Calculated properties

InTl2KBr6 (space group R-3, No. 148); r2SCAN+rVV10; mean atoms-in-molecules (AIM) charge on K 0.84 e; mean atoms-in-molecules (AIM) charge on Tl 0.72 e; mean atoms-in-molecules (AIM) charge on In 1.55 e; mean atoms-in-molecules (AIM) charge on Br -0.64 e
Ta2Zr4Ge3C3 (space group C2/c, No. 15); DFT (r2SCAN); mean atoms-in-molecules (AIM) charge on Zr 1.66 e; mean atoms-in-molecules (AIM) charge on Ta 1.43 e; mean atoms-in-molecules (AIM) charge on Ge -1.08 e; mean atoms-in-molecules (AIM) charge on C -2.09 e
IrRhCaO6 (space group P-31c, No. 163); DFT (r2SCAN); mean atoms-in-molecules (AIM) charge on Ca 1.67 e; mean atoms-in-molecules (AIM) charge on Rh 1.71 e; mean atoms-in-molecules (AIM) charge on Ir 2.19 e; mean atoms-in-molecules (AIM) charge on O -0.93 e
VTl2Cl4 (space group I4/mmm, No. 139); r2SCAN+U+rVV10; mean atoms-in-molecules (AIM) charge on Tl 0.78 e; mean atoms-in-molecules (AIM) charge on V 1.45 e; mean atoms-in-molecules (AIM) charge on Cl -0.75 e
PaNi2CaO6 (space group P21, No. 4); r2SCAN+U; mean atoms-in-molecules (AIM) charge on Ca 1.59 e; mean atoms-in-molecules (AIM) charge on Ni 1.33 e; mean atoms-in-molecules (AIM) charge on Pa 2.98 e; mean atoms-in-molecules (AIM) charge on O -1.20 e
ordered Mg0.5Hg0.5Te (space group C2/c, No. 15); r2SCAN+rVV10; mean atoms-in-molecules (AIM) charge on Mg 1.60 e; mean atoms-in-molecules (AIM) charge on Hg 0.20 e; mean atoms-in-molecules (AIM) charge on Te -0.90 e
Bi4SnAg3Ba2 (space group P-4m2, No. 115); r2SCAN+rVV10; mean atoms-in-molecules (AIM) charge on Ba 1.33 e; mean atoms-in-molecules (AIM) charge on Ag -0.28 e; mean atoms-in-molecules (AIM) charge on Sn -0.05 e; mean atoms-in-molecules (AIM) charge on Bi -0.44 e
Zn4Ag8Y (space group I4/mmm, No. 139); DFT (r2SCAN); mean atoms-in-molecules (AIM) charge on Y 1.78 e; mean atoms-in-molecules (AIM) charge on Ag -0.29 e; mean atoms-in-molecules (AIM) charge on Zn 0.14 e